DFT results

Compound; Symmetry; Case; Method; Remark; Result
ordered Pt2Ge1.5Si1.5; No. 6; +4.5% shear strain between [100] and [001]; DFT (PBEsol); -; "mean distance to the nearest neighbour 2.430 Å; shortest distance from Ge to its first shell of neighbours 2.404 Å; longest distance from Ge to its first shell of neighbours 2.866 Å"
ScInSb2Se6; -; sheet; DFT (PBE); doubtful; ionization potential 5.4 eV